Calculated properties

Task: estimate the CCSD(T)//ωB97X-D3(BJ) result for SnF3⁻ formation by electron attachment to gas-phase SnF3Br with loss of a neutral bromine atom (remark: not checked against measurements).
Answer: thermochemical threshold at 0 K -1.07 eV

Q: What does r2SCAN-D4//ωB97X-D3(BJ) give for the gas-phase dissociative electron attachment e⁻ + SiH(OH)3 → Si(OH)3 + H⁻ (remark: not checked against measurements)?
A: The thermochemical threshold at 0 K is 3.21 eV.

Q: What does ωB97M-V//ωB97X-D3(BJ) give for the gas-phase dissociative ionization e⁻ + n-C6H14 → CH3CH2CH2CH2CH2 + CH3⁺ + 2 e⁻ (parent molecule: hexane)?
A: The thermochemical threshold at 0 K is 13.54 eV.

Q: What does PBE0-D3(BJ)//ωB97X-D3(BJ) give for the appearance of Br⁺ from gaseous MoBr2(CO) under electron impact (co-products: MoBr(CO) + 2 e⁻) (remark: not checked against measurements)?
A: The thermochemical threshold at 0 K is 14.74 eV.

Q: What does ωB97M-V//ωB97X-D3(BJ) give for the gas-phase dissociative electron attachment e⁻ + HfCl2(NMe2)2 → HfCl(NMe2)2 + Cl⁻ (remark: not checked against measurements)?
A: The thermochemical threshold at 0 K is 1.94 eV.

Q: What does r2SCAN-D4//ωB97X-D3(BJ) give for the gas-phase dissociative electron attachment e⁻ + Hf(NMe2)(OH)2 → Hf(OH)2 + NMe2⁻ (remark: not checked against measurements)?
A: The thermochemical threshold at 0 K is 3.72 eV.

Q: What does CCSD(T)//ωB97X-D3(BJ) give for the gas-phase dissociative ionization e⁻ + Rh(CO)(CNMe) → Rh(CO)⁺ + CNMe + 2 e⁻ (CNMe: methyl isocyanide) (remark: not checked against measurements)?
A: The thermochemical threshold at 0 K is 9.71 eV.

Task: estimate the B2GP-PLYP-D3(BJ)//ωB97X-D3(BJ) result for the gas-phase dissociative ionization e⁻ + WOCl4(NHMe2) → WCl4(NHMe2) + O⁺ + 2 e⁻ (remark: not checked against measurements).
Answer: thermochemical threshold at 0 K 19.74 eV

Q: What does PBE0-D3(BJ)//ωB97X-D3(BJ) give for the gas-phase dissociative electron attachment e⁻ + SiH2(OtBu) → SiH2 + OtBu⁻ (remark: not checked against measurements)?
A: The thermochemical threshold at 0 K is 2.14 eV.

Task: estimate the CCSD(T)//ωB97X-D3(BJ) result for the gas-phase dissociative ionization e⁻ + BCl3(NHMe2) → BCl3⁺ + HNMe2 + 2 e⁻ (remark: not checked against measurements).
Answer: thermochemical threshold at 0 K 12.97 eV

Task: estimate the ωB97M-V//ωB97X-D3(BJ) result for the gas-phase dissociative electron attachment e⁻ + ZrCl3(OiPr) → ZrCl2(OiPr)⁻ + Cl (remark: not checked against measurements).
Answer: thermochemical threshold at 0 K 4.05 eV

Task: estimate the B2GP-PLYP-D3(BJ)//ωB97X-D3(BJ) result for the gas-phase dissociative ionization e⁻ + InMePh → InMe + Ph⁺ + 2 e⁻ (remark: not checked against measurements).
Answer: thermochemical threshold at 0 K 9.74 eV

Task: estimate the ωB97M-V//ωB97X-D3(BJ) result for the gas-phase dissociative ionization e⁻ + GaMe(NMe2)2 → GaMe(NMe2)⁺ + NMe2 + 2 e⁻ (remark: not checked against measurements).
Answer: thermochemical threshold at 0 K 9.27 eV

Q: What does r2SCAN-D4//ωB97X-D3(BJ) give for the gas-phase dissociative ionization e⁻ + Mo(NtBu)Me → MoMe⁺ + NtBu + 2 e⁻ (remark: not checked against measurements)?
A: The thermochemical threshold at 0 K is 11.60 eV.

Task: estimate the r2SCAN-D4//ωB97X-D3(BJ) result for the gas-phase dissociative electron attachment e⁻ + InMe(OtBu) → InMe + OtBu⁻ (remark: not checked against measurements).
Answer: thermochemical threshold at 0 K 0.31 eV

Q: What does ωB97M-V//ωB97X-D3(BJ) give for the gas-phase dissociative ionization e⁻ + TaCl5(SMe2) → TaCl5⁺ + Me2S + 2 e⁻ (remark: not checked against measurements)?
A: The thermochemical threshold at 0 K is 11.24 eV.

Task: estimate the ωB97M-V//ωB97X-D3(BJ) result for the gas-phase dissociative electron attachment e⁻ + TaCl(OMe) → Ta(OMe)⁻ + Cl (remark: not checked against measurements; a ground state's spin is unsure; spin-contaminated).
Answer: thermochemical threshold at 0 K 5.13 eV

Q: What does B2GP-PLYP-D3(BJ)//ωB97X-D3(BJ) give for the gas-phase ion-pair formation e⁻ + GaH(OMe) → Ga(OMe)⁺ + H⁻ + e⁻ (remark: not checked against measurements)?
A: The thermochemical threshold at 0 K is 9.54 eV.

Q: What does CCSD(T)//ωB97X-D3(BJ) give for the gas-phase dissociative ionization e⁻ + TiO → Ti⁺ + O + 2 e⁻ (remark: not checked against measurements; a large triples correction)?
A: The thermochemical threshold at 0 K is 13.90 eV.

Q: What does PBE0-D3(BJ)//ωB97X-D3(BJ) give for the gas-phase electron–NbOCl3 collision process yielding the NbCl3⁺ fragment ion, a neutral O atom and 2 free electrons (remark: not checked against measurements)?
A: The thermochemical threshold at 0 K is 15.30 eV.

Q: What does r2SCAN-D4//ωB97X-D3(BJ) give for the gas-phase dissociative electron attachment e⁻ + RuI(CO)2 → Ru(CO)2 + I⁻ (remark: not checked against measurements)?
A: The thermochemical threshold at 0 K is -0.05 eV.

Q: What does ωB97M-V//ωB97X-D3(BJ) give for the gas-phase dissociative ionization e⁻ + GeMe(NH2)2 → GeMe(NH2) + NH2⁺ + 2 e⁻ (remark: not checked against measurements)?
A: The thermochemical threshold at 0 K is 12.94 eV.

Q: What does r2SCAN-D4//ωB97X-D3(BJ) give for the gas-phase dissociative ionization e⁻ + Co(CO)2(NO)(NCMe) → Co(CO)(NO)(NCMe) + CO⁺ + 2 e⁻ (NCMe: acetonitrile) (remark: not checked against measurements)?
A: The thermochemical threshold at 0 K is 15.49 eV.

Task: estimate the CCSD(T)//ωB97X-D3(BJ) result for the gas-phase electron–SeCl(NCO) collision process yielding the Se(NCO)⁺ fragment ion, a neutral Cl atom and 2 free electrons (remark: not checked against measurements).
Answer: thermochemical threshold at 0 K 11.55 eV

Q: What does ωB97M-V//ωB97X-D3(BJ) give for the gas-phase dissociative ionization e⁻ + ZnMe(OiPr) → ZnMe⁺ + OiPr + 2 e⁻ (remark: not checked against measurements)?
A: The thermochemical threshold at 0 K is 11.05 eV.

Task: estimate the B2GP-PLYP-D3(BJ)//ωB97X-D3(BJ) result for the appearance of Cl⁺ from gaseous CHCl under electron impact (co-products: CH + 2 e⁻) (remark: this method's mean absolute error is over its lab check's limit; a ground state's spin is unsure).
Answer: thermochemical threshold at 0 K 16.81 eV

Q: What does ωB97M-V//ωB97X-D3(BJ) give for the gas-phase dissociative electron attachment e⁻ + GaH3(SMe2) → GaH2(SMe2) + H⁻ (remark: not checked against measurements)?
A: The thermochemical threshold at 0 K is 2.73 eV.

Q: What does B2GP-PLYP-D3(BJ)//ωB97X-D3(BJ) give for free-electron attachment to vapor-phase CF3CH2I releasing one fluorine atom and leaving CH2ICF2⁻ as a loosely bound adduct of its fragments (parent molecule: 1,1,1-trifluoro-2-iodoethane) (remark: not checked against measurements)?
A: The thermochemical threshold at 0 K is 1.64 eV.

Task: estimate the ωB97M-V//ωB97X-D3(BJ) result for the gas-phase dissociative electron attachment e⁻ + GaMe3 → GaMe2⁻ + CH3 (remark: not checked against measurements).
Answer: thermochemical threshold at 0 K 2.25 eV

Task: estimate the PBE0-D3(BJ)//ωB97X-D3(BJ) result for the gas-phase electron–ReI2 collision process yielding the ReI⁺ fragment ion, a neutral I atom and 2 free electrons (remark: not checked against measurements).
Answer: thermochemical threshold at 0 K 10.91 eV

Q: What does ωB97M-V//ωB97X-D3(BJ) give for the gas-phase dissociative electron attachment e⁻ + TiCpCl3 → TiCl3⁻ + Cp (remark: not checked against measurements)?
A: The thermochemical threshold at 0 K is 0.77 eV.

Task: estimate the B2GP-PLYP-D3(BJ)//ωB97X-D3(BJ) result for the MoCl(CO)⁻ + CO channel of dissociative attachment to MoCl(CO)2 in the gas phase (remark: not checked against measurements; a ground state's spin is unsure).
Answer: thermochemical threshold at 0 K 0.13 eV